{"formula": "Co5Pd", "sg": "P-3m1", "xc": "MACE-MPA-0 (machine-learned potential)", "lowest optical phonon frequency at Γ (imaginary shown as negative) [1/cm]": 71.00}
{"formula": "tetragonal ordered Mg0.25Cd0.25Zn0.5Te", "sg": "#119", "xc": "MACE-MPA-0 (machine-learned potential)", "lowest optical phonon frequency at Γ (imaginary shown as negative) [1/cm]": -54.38}
{"formula": "tetragonal ordered PbZr0.5Ti0.5N2", "sg": "#99", "xc": "PET-MAD-S 1.6 (machine-learned potential)", "lowest optical phonon frequency at Γ (imaginary shown as negative) [1/cm]": -127.0}
{"formula": "hexagonal In3Cu2Ti3", "sg": "#189", "xc": "DFT-PBEsol", "lowest optical phonon frequency at Γ (imaginary shown as negative) [1/cm]": 86.13}
{"formula": "trigonal HfCu2P2", "sg": "#164", "case": "-0.5% biaxial strain parallel to (0001)", "xc": "DFT-r2SCAN", "lowest optical phonon frequency at Γ (imaginary shown as negative) [1/cm]": 111.5}
{"formula": "tetragonal Ni2CoWGe2", "sg": "#99", "xc": "PET-OMat-S (machine-learned potential)", "lowest optical phonon frequency at Γ (imaginary shown as negative) [1/cm]": 86.49}
{"formula": "orthorhombic Pb7Gd3", "sg": "#65", "xc": "DFT-r2SCAN", "lowest optical phonon frequency at Γ (imaginary shown as negative) [1/cm]": 26.25}
{"formula": "tetragonal Ga2RuNiZr8", "sg": "#89", "xc": "MACE-MPA-0 (machine-learned potential)", "lowest optical phonon frequency at Γ (imaginary shown as negative) [1/cm]": 76.79}
{"formula": "orthorhombic NbB4", "sg": "#71", "xc": "DFT-PBEsol", "lowest optical phonon frequency at Γ (imaginary shown as negative) [1/cm]": 331.3}
{"formula": "triclinic Pt2NiCu", "sg": "#2", "xc": "PET-OMat-S (machine-learned potential)", "lowest optical phonon frequency at Γ (imaginary shown as negative) [1/cm]": 73.99}
{"formula": "triclinic C12H16Cl2AgN4O8", "sg": "#2", "xc": "r²SCAN+D3(BJ)", "lowest optical phonon frequency at Γ (imaginary shown as negative) [1/cm]": 42.55}
{"formula": "tetragonal ordered Zn0.6Mg0.4S0.8Se0.2", "sg": "#119", "xc": "SevenNet-l3i5+D3(BJ) (machine-learned potential)", "lowest optical phonon frequency at Γ (imaginary shown as negative) [1/cm]": 52.26}
{"formula": "tetragonal Co5Y2As2", "sg": "#123", "xc": "DFT (LDA)", "lowest optical phonon frequency at Γ (imaginary shown as negative) [1/cm]": 88.20}
{"formula": "tetragonal CuAg7", "sg": "#139", "xc": "SevenNet-l3i5 (machine-learned potential)", "lowest optical phonon frequency at Γ (imaginary shown as negative) [1/cm]": 70.62}
{"formula": "VW7", "sg": "P4/mmm", "xc": "DFT-HSE06", "lowest optical phonon frequency at Γ (imaginary shown as negative) [1/cm]": 130.6}
{"formula": "tetragonal Pt4TaLa2Si3", "sg": "#115", "xc": "DFT-PBEsol", "lowest optical phonon frequency at Γ (imaginary shown as negative) [1/cm]": 64.29}
{"formula": "tetragonal Sn2PtLaSi", "sg": "#107", "xc": "PET-OMat-S (machine-learned potential)", "lowest optical phonon frequency at Γ (imaginary shown as negative) [1/cm]": 67.36}
{"formula": "rhombohedral ordered In0.375Ga0.625P0.75As0.25", "sg": "#160", "xc": "PET-OMAD-S (machine-learned potential)", "lowest optical phonon frequency at Γ (imaginary shown as negative) [1/cm]": 28.27}
{"formula": "rhombohedral SnCoH6", "sg": "#148", "xc": "DFT-PBEsol", "lowest optical phonon frequency at Γ (imaginary shown as negative) [1/cm]": -124.4}
{"formula": "tetragonal Pt9MnZr2", "sg": "#123", "xc": "DFT-PBEsol", "lowest optical phonon frequency at Γ (imaginary shown as negative) [1/cm]": 66.53}
{"formula": "cubic Co2NbSi", "sg": "#225", "xc": "MACE-MPA-0 (machine-learned potential)", "lowest optical phonon frequency at Γ (imaginary shown as negative) [1/cm]": 105.7}
{"formula": "trigonal ordered RbZnP0.5As0.5", "sg": "#156", "xc": "PET-MAD-S 1.6 (machine-learned potential)", "lowest optical phonon frequency at Γ (imaginary shown as negative) [1/cm]": -27.77}
{"formula": "C10H4Cl5NO2S", "sg": "P-1", "case": "-3% uniaxial strain along [001], other dimensions held", "xc": "rVV10", "lowest optical phonon frequency at Γ (imaginary shown as negative) [1/cm]": 36.39}
{"formula": "tetragonal FeMn2Nb", "sg": "#123", "xc": "rVV10", "lowest optical phonon frequency at Γ (imaginary shown as negative) [1/cm]": 159.1}